Simulation summary

Within PET-OMat-S (machine-learned potential), BeZn3Hg3S7 (space group R3m) is found to have a bulk modulus of 60 GPa. Within SevenNet-l3i5+D3(BJ) (machine-learned potential), In3GaSe4 (space group P3m1) is found to have a bulk modulus of 28 GPa. Y2ScGaN4 (space group I4/mmm) was studied in SevenNet-l3i5 (machine-learned potential), where its bulk modulus equals 171 GPa. Within MACE-MPA-0 (machine-learned potential), HgCdSTe (space group R3m) is found to have a bulk modulus of 39 GPa. Within PET-OMat-S (machine-learned potential), Zr2CrCN2 (space group P-3m1) is found to have a bulk modulus of 242 GPa. Within EAM (force field), Fe2PtNi (space group Pmmm) is found to have a bulk modulus of 167 GPa. Measurements on unstrained TiN (rock-salt, Fm-3m) find a bulk modulus of 318 GPa. osbornite (titanium nitride) (cell parameters taken from GaN) was studied in DFT-PBEsol, where its bulk modulus equals 286 GPa. Within PET-OMat-S (machine-learned potential), NaK3H4 (space group Pmmm) is found to have a bulk modulus of 15 GPa. Ga3SbAs2 (space group P3m1) was studied in DFT-PBEsol, where its bulk modulus equals 61 GPa. Within DFT-PBE, CsCl-type CaPd is found to have a bulk modulus of 55 GPa. Within DFT (r2SCAN), Si2N2O (disilicon dinitride oxide) (space group Cmc2_1) is found to have a bulk modulus of 136 GPa. ZnPtF6 (space group R-3) was studied in PET-OMat-S (machine-learned potential), where its bulk modulus equals 34 GPa. In experiments on Au (Fm-3m), the bulk modulus is 180 GPa (fcc). Au (space group Fm-3m) was studied in DFT (r2SCAN), where its bulk modulus equals 155 GPa. Within DFT-PBEsol, CaMgCuS3 (space group P-62m) is found to have a bulk modulus of 63 GPa. In4SeS3 (space group P3m1) was studied in PET-OMAD-S+D3(BJ) (machine-learned potential), where its bulk modulus equals 38 GPa. Within SevenNet-l3i5 (machine-learned potential), ScInSiGeO7 (space group C2) (ordered C2 structure with 100% unlike-atom pairs) is found to have a bulk modulus of 139 GPa.